Simulation summary

Experimentally, unstrained SrPd2As2 (ThCr2Si2 type, collapsed tetragonal, I4/mmm) has a band gap of 0 eV (a metal, no gap). PBEsol predicts that SrPd2As2 (I4/mmm) (+2% biaxial strain in the (001) plane) has a calculated band gap of 0.00 eV.
HSE06 gives Al₃V₃N₈ (aluminum vanadium nitride) (Pm, monoclinic) (remark: doubtful: the step to a band edge, which was taken from another method's bands, may not hold here) a calculated band gap of 1.11 eV.
PBEsol gives Ba₂LaNbO₆ (barium lanthanum niobium oxide) (C2/m, monoclinic) (biaxial ε_∥ = -1.5%, (010) plane) a calculated band gap of 3.10 eV.
As measured, unstrained AgCl (rock-salt, Fm-3m) has a band gap of 3.2 eV (300 K, indirect). HSE06@PBE predicts that rock-salt AgCl (Fm3̄m, cubic) (applied [001]–[110] shear of +4.5%) has a calculated band gap of 2.32 eV.
r²SCAN predicts that LiPdGa₂ intermetallic (Fm3̄m, cubic) (biaxial ε_∥ = +2.4%, (001) plane) has a calculated band gap of 0.00 eV.
MS2 predicts that Sr₂HfPbO₆ (strontium hafnium lead oxide) (C2/m, monoclinic) has a calculated band gap of 2.48 eV.
PBE0 gives MnS (R-3m) (on the lattice of MnSe) a calculated band gap of 4.03 eV.
HSE06 gives a freestanding sheet of ordered Sn₀.₅Ge₀.₅Se (biaxially strained in plane by +4.8%) a calculated band gap of 1.95 eV.
HSE06 gives ordered GeS₀.₇₅Te₀.₂₅ (R3̄m, rhombohedral) a calculated band gap of 0.35 eV.
PBE predicts that Li₂CuTeS₃I (Cm, monoclinic) has a calculated band gap of 1.18 eV.
PBEsol gives Bi₄O₄TeSe (Cmmm, orthorhombic) (uniaxial strain ∥ [010]: +2%, transverse dimensions constant) (remark: doubtful: the gap is so narrow that the bands may be crossed or inverted) a calculated band gap of 0.11 eV.
LDA predicts that CO2 (I-4m2) has a calculated band gap of 7.49 eV.